DFT results

With r2SCAN+rVV10, we obtain for EuTe2 (space group P4/nmm) a ΔE_f of -1.34 eV atom⁻¹.

Calculations on kappa-Ga₂O₃ with DFT-r2SCAN yield an ε(0) of 17.2. Measurements on Ga2O3 (β, monoclinic, C2/m) find a static permittivity of 10.

Calculations on BaGaSn (space group P6₃/mmc, No. 194) (wavelength: 1064, thickness: 10) with PBEsol, from the optical spectrum yield a Drude plasma energy ħω_p of 3.86 eV.

With r2SCAN, static, by perturbation theory, we obtain for Li5PSe4Cl2 (space group Amm2) a maximum static nonlinear optical coefficient d over all directions for parallel polarisations of 28.13 pm/V and a d_powder(ω = 0) of 16.57 pm/V.

With r2SCAN with spin-orbit coupling, we obtain for wurtzite-derived Mg₂SbN₃ (space group Cmc2₁, No. 36) an overall weight of one spin axis in the CB-edge spin texture with the r2SCAN meta-GGA of 64 % and a valley splitting at the valence band maximum (r2SCAN) of 0.000 meV.

Calculations on Na₂PtSe₂ (space group Cmc2₁, No. 36) with r2SCAN+rVV10 with independent particles and r2SCAN+rVV10's gap yield an IPA optical dielectric constant of 7.67 and a polarization anisotropy of the absorption onset of 0.12 eV.

Calculations on MgSn₂F₆ (space group P3m1, No. 156) with r2SCAN+rVV10 yield a ΔE_f of -2.89 eV atom⁻¹.

Calculations on B2 IrAl (space group Pm-3m) with time-dependent r2SCAN yield a TDDFT principal electron energy-loss peak position of 24.9 eV.

Calculations on SrPb₂Cl₆ (space group P6̄2m, No. 189) with vdW-DF-cx yield a volumetric mass density of 5.33 g/cm³.

Calculations on Mo₆IrP (space group Pm3̄, No. 200) with the learned potential PET-MAD, at its own relaxed structure and not DFT's yield a MLIP-relaxed volume of 14.79 Å^3/atom, an E_f (MLIP energies, MLIP-relaxed geometries) of -0.196 eV atom⁻¹ and a ML-potential decomposition energy (negative if stable, all structures relaxed with the same potential) of 58 meV per atom.

Calculations on SrCaHg6 (space group P-6m2) with DFT-r2SCAN yield a volumetric mass density of 10.64 g/cm³, an energy above the convex hull of competing phases of 7 meV per atom, an E_coh per atom of 1.28 eV atom⁻¹ and a Fermi-level density of states of 0.44 per eV per atom.

With r2SCAN+rVV10, we obtain for In(TeO₃)F (space group P2₁/c, No. 14) a volumetric mass density of 5.99 g/cm³, an energy above the convex hull of competing phases of -13 meV per atom and an E_coh per atom of 4.20 eV atom⁻¹.

Calculations on hexagonal perovskite Ba₅Nb₄O₁₅ with r2SCAN+rVV10 yield a net spin moment of 0.00 Bohr magnetons per atom.

Calculations on Hg(OH)F (space group P212121) with DFT-HSE06 yield a calculated E_gap of 2.83 eV.

Calculations on Li₂PdH₃ (space group R3̄m, No. 166) with r2SCAN, from the Fermi surface yield a mean intraband plasma frequency of 3.97 eV.

Calculations on Co3InSnS2 (space group R-3m) with DFT-HSE06 yield a calculated E_gap of 0.70 eV.